Calculated properties

Task: estimate the r2SCAN+rVV10 result for a Fe adatom on W(100) (remark: the slab's magnetism may be an artefact).
Answer: distance to the closest W atom at the energetically most favorable site 2.53 Å, vertical adatom height in the most favourable adsorption site, referenced to the clean surface's outermost atom 1.35 Å, net Bader charge at the lowest-energy adsorption site -0.19 e and size of the adatom's Hirshfeld spin moment at its lowest-energy binding site 3.13 μ_B